DFT (PBE) predicts that lead titanium oxide in I4/mcm, no. 140 has a density of 8.064 g/cm³, a mean distance to the nearest neighbour of 2.131 Å, a lattice constant a of 5.604 Å, a lattice constant c of 7.950 Å and a mean distance from the Pb site to its 12 nearest neighbours of 2.806 Å. Experiment gives PbTiO3 (P4mm) a density of 7.9 g/cm³ (single crystal).

DFT (r2SCAN) gives SrCo2 in Fd-3m a density of states within about 0.2 eV of the Fermi level of 1.005 states/eV per atom, a spin polarisation near the Fermi level of -75.60 % and a largest spin moment on one atom of 1.735 μB.

DFT (PBE) gives Si5C4Ge in Cm, no. 8 (+4.5% shear strain between [100] and [010]) a mean distance to the nearest neighbour of 1.854 Å, a shortest distance from C to its first shell of neighbours of 1.590 Å and a longest distance from C to its first shell of neighbours of 2.021 Å.

DFT (PBEsol) predicts that Cd5S2SeTe2 in R3m, no. 160 (-1.5% uniaxial strain along [0001]) has a volume of 28.8 Å³ per atom.